[HSE06 hybrid DFT] intermetallic ZnY₂Pd₃ (P4/mmm, no. 123): heat of formation = -0.88 eV/atom